Q: What does r²SCAN molecular dynamics give for a recoiling Ga atom in InGaAs2 (CuAu-ordered zinc blende structure, bonded to 4 As, 144-atom cell at 0 K, kicked along [0.33 -1 -0.5], 25° from pointing at a bonded neighbour, on a line that passes 1.0 Å from the As atom 2.3 Å ahead) (remark: not checked against measurements)?
A: The excess energy of the relaxed damaged cell over the undamaged cell following a recoil of 11.9 eV is 3.52 eV, the excess energy of the relaxed damaged cell over the undamaged cell following a recoil of 22.6 eV is 4.50 eV and the excess energy of the relaxed damaged cell over the undamaged cell following a recoil of 24.8 eV is 5.75 eV.